First-principles data

formula  space group  case  method  result
CaNi$_4$Ga$_6$  P$\bar{6}$m2  -  PET-OMat-S (machine-learned potential)  VRH shear modulus G 35.34 GPa; polycrystalline Young's modulus (Hill) 95.21 GPa; elastic tensor component C$_{11}$ 143.4 GPa; elastic tensor component C$_{12}$ 86.37 GPa; elastic tensor component C$_{13}$ 78.29 GPa; elastic tensor component C$_{33}$ 162.2 GPa
Ni$_5$GeS$_2$  I4/mmm  sulfur-site bromine (Br$_\text{S}$), 1 out of 8  rVV10  DOS near E$_F$ (about ±0.4 eV) 0.682 states/eV per atom; near-E$_F$ spin polarization 0.09 %; largest atomic spin magnetic moment 0.039 Bohr magnetons